Calculated properties

RPBE run on Sc at the Σ9 symmetric tilt boundary with GB plane (114) and tilt axis [11̄0] in bcc Mo, one segregated atom for every 0.84 nm² of boundary (remark: the same calculation in r2SCAN missed its lab check) finished: segregation energy from a substitutional site in bulk Mo (negative if bound) (most stable site) = -1.31 eV
PBEsol run on Nb segregated to the coincidence interface between Mo(001) and TiN(001), one impurity atom per 0.79 nm², near-coincidence match of 8:9 surface cells, in-plane rotation 45°, misfit accommodated by straining TiN -0.7% and -0.7% (remark: not checked against measurements; an idealized interface, with no sites tried inside the TiN) finished: segregation energy from a substitutional site in bulk Mo (negative if bound) (most stable site) = -0.56 eV